Ga4AlAs2Sb3 (Imm2), -1% biaxial strain parallel to (100) / hybrid DFT (HSE06) / computed band-gap energy: 0.95 eV
Ca4SSe3 (R-3m) / revPBE0 / computed band-gap energy: 3.82 eV
Zr3InN (Pm-3m) / DFT (r2SCAN) / formation energy per atom: -0.98 eV atom⁻¹
SrTiN2O8 (C2/c) / CAM-B3LYP / computed lowest direct band-gap energy E_dir: 6.981 eV
HfTiAsSb (P63mc) / PET-MAD-S 1.6 (machine-learned potential) / C44: 98.20 GPa / ν_VRH: 0.267 / longitudinal sound speed in the polycrystalline material: 4.490 km/s / transverse sound velocity vt of the polycrystalline aggregate: 2.533 km/s / elastic Debye temperature θD: 303.7 K
MnTiVO4 (Cm) / v2-sregTM / spin polarization P close to the Fermi level: -28.92 % / max. atomic spin moment ms: 4.233 μ_B
Ti6NO (R-3) / DFT (LDA) / average DOS within approximately ±0.2 eV of the Fermi level: 0.655 states/eV per atom
ScNbZn4 (F-43m) / PET-OMat-S (machine-learned potential) / formation energy per atom: -0.19 eV atom⁻¹
MgHfTiO5 (Cmc2_1), +2.4% biaxial strain parallel to (001) / DFT (r2SCAN) / mh* (harmonic average over directions): 1.027 m₀ / average in-plane stress (tensile positive): 8.312 GPa
MnPd3Zn4 (P4/mmm), +1% biaxial strain parallel to (001) / DFT (PBEsol) / unit-cell parameter a: 3.084 Å / cell length c: 11.46 Å / ρ_calc: 9.685 g/cm3 / average nearest-neighbor distance ⟨dNN⟩: 2.604 Å / distance from manganese to the closest atom in its first coordination shell: 2.585 Å / distance from manganese to the furthest atom in its first coordination sphere: 3.084 Å
Sc2HfZr3Zn6 (I4mm), (001) biaxial strain, ε∥ = +2%, ε⊥ = 0 / hybrid DFT (HSE06) / average DOS within approximately ±0.4 eV of the Fermi level: 0.506 states/eV per atom
Na2TaBiS6 (R-3) / DFT (LDA) (remark: doubtful: it includes the strain energy of another functional's geometry) / formation energy per atom: -0.80 eV atom⁻¹
C12H14N4O2 (P2_1/c), under 4.5 GPa / HSE06+D3 (remark: doubtful) / mh* (harmonic average over directions): 5.315 m₀
delafossite CuGaO2 (R-3m), [11-20] axis strained uniaxially by +1.5% / hybrid DFT (HSE06) / average Poisson strain: -0.328 %
PbCd5S6 (P3m1) / hybrid DFT (HSE06) / computed lowest direct band-gap energy E_dir: 2.251 eV
Ir5Co (Amm2), 90° spiral spin structure / AM05 / net spin moment: 0.00 Bohr magnetons per atom
Ba2Sr2SnS5 (P1), 50% unlike-species pairs, P1 ordering / DFT (PBEsol) / formation energy per atom: -1.81 eV atom⁻¹
NbMoCo (Cm) / r2SCAN+rVV10 / atomic volume: 14.5 Å^3/atom
Pb2Mg2SSe3 (P4mm), under 3 GPa / mTASK / mh* (harmonic average over directions): 0.270 m₀
Ag2HfSeO6 (R3) / r2SCANh / threshold energy for strong absorption (10 per micrometer): 3.131 eV / reflectivity at 589 nm: 15.01 % / real part of the complex refractive index at 589 nm: 2.259 / Im(ñ) at 589 nm: 0.103 / real part of the complex refractive index at 193 nm: 2.121 / Im(ñ) at 193 nm: 0.537
HfZr4MoSi4 (P4/m), fixed HfTi4MoSi4 cell / DFT (r2SCAN) / average DOS within approximately ±0.2 eV of the Fermi level: 0.342 states/eV per atom
MgTe (P4_2/mnm), [100] axis strained by +1%, remaining dimensions unchanged / hybrid DFT (HSE06) / average nearest-neighbor distance ⟨dNN⟩: 2.788 Å / distance from magnesium to the closest atom in its first coordination shell: 2.788 Å / distance from magnesium to the furthest atom in its first coordination sphere: 2.824 Å
W2O5 (C2/c), -1% biaxial strain parallel to (001) / DFT (r2SCAN) / distance from tungsten to the furthest atom in its first coordination sphere: 2.097 Å / strain along the (001) plane normal: 1.120 %
CuCo3Al2 (P4/mmm), fixed TiCo3Al2 cell / DFT (PBEsol) / average DOS within approximately ±0.2 eV of the Fermi level: 0.966 states/eV per atom / spin polarization P close to the Fermi level: -63.08 % / max. atomic spin moment ms: 0.643 μ_B / MCA energy (positive for easy-axis anisotropy): -0.023 meV atom⁻¹ / magnetocrystalline anisotropy energy per unit volume (positive values favor an easy axis): -0.310 MJ/m³ / local orbital moment on the most magnetic species: 0.025 μ_B
Ta2MoPd9 (P4/mmm), +1.2% biaxial strain parallel to (001) / PBEsol+DMFT / computed band-gap energy: 0.00 eV
K2MoBr5I (I4mm) / hybrid DFT (HSE06) / max. atomic spin moment ms: 1.758 μ_B
ZnSc2O (R-3m), fixed MgSc2O cell / DFT (PBEsol) / incompressibility: 54 GPa
Sc3CoIn (P6_3/mmc) / hybrid DFT (HSE06) / computed band-gap energy: 0.00 eV
SrSnS2 (Amm2) / hybrid DFT (HSE06) / computed lowest direct band-gap energy E_dir: 1.117 eV
MgHg2ZnSe4 (Ama2) / DFT (PBEsol) (remark: doubtful: the gap is so narrow that the bands may be inverted) / mh* (harmonic average over directions): 0.091 m₀
C24H10F24N10Rh2 (P-1) / vdW-DF-cx / computed band-gap energy: 2.34 eV
CsKLaBiS4 (P2/m), fixed CsKLaBiSe4 cell / r2SCAN+D3(BJ) (remark: doubtful) / mh* (harmonic average over directions): 0.929 m₀